First-principles data

PBEsol gives Ti2GeSi3 (No. 5) an a-axis lattice constant of 4.814 Å, a b-axis lattice constant of 8.274 Å, a unit-cell parameter c of 4.910 Å, a density ρ of 4.921 g/cm³, a mean distance to the closest neighbouring atom of 2.545 Å and an average distance d_avg from Si to the 10 nearest atoms of 2.680 Å. PBEsol predicts that a K atom occupying a Ba lattice site (KBa) in Ba2ZnTeO6 (No. 139) (1 of 6 replaced) has an a-axis lattice constant of 5.740 Å, a unit-cell parameter c of 8.163 Å, an average distance from the dopant site to its 12 nearest neighbors of 2.903 Å and a relative change in volume per atom of -0.346 %. PBE gives a N atom occupying a C lattice site (NC) (4-fold site) in SnSi2C3 (No. 44) (1 of 15 replaced) an a-axis lattice constant of 3.217 Å, a b-axis lattice constant of 9.732 Å, a unit-cell parameter c of 4.642 Å, an average distance from the dopant site to its 2 nearest neighbors of 1.842 Å and a relative change in volume per atom of -0.630 %. r²SCAN predicts that Ga substituting for Ge (next to 3 Ge and 1 Sn) in SnGe3 (P63mc) (4.17% Ga) has an a-axis lattice constant of 4.159 Å, a unit-cell parameter c of 13.75 Å, an average distance from the dopant site to its 4 nearest neighbors of 2.521 Å and a relative change in volume per atom of -0.240 %. PBE gives the indium gallium aluminum nitride InGaAl2N4 (No. 156) an a-axis lattice constant of 3.254 Å and a unit-cell parameter c of 10.64 Å. PBEsol predicts that Pb5S4Te (I4/m) has an a-axis lattice constant of 9.491 Å, a unit-cell parameter c of 6.043 Å, a density ρ of 7.881 g/cm³, a mean distance to the closest neighbouring atom of 2.915 Å and a shortest interatomic distance d_min of 2.890 Å. PBE gives SnSi2CGe2 (Cm) an a-axis lattice constant of 12.69 Å, a b-axis lattice constant of 3.690 Å, a unit-cell parameter c of 5.458 Å, a density ρ of 4.746 g/cm³, a mean distance to the closest neighbouring atom of 2.155 Å and an interaxial angle β in the conventional cell of 114.6 °. PBE gives an Al atom occupying a Si lattice site (AlSi) (site 4 of 4) in iridium platinum palladium silicide IrPt2PdSi4 (No. 6) (Al doping level: 12.5%) an a-axis lattice constant of 5.592 Å, a b-axis lattice constant of 3.528 Å, a unit-cell parameter c of 6.131 Å, an average distance from the dopant site to its 8 nearest neighbors of 2.648 Å and a relative change in volume per atom of 0.553 %.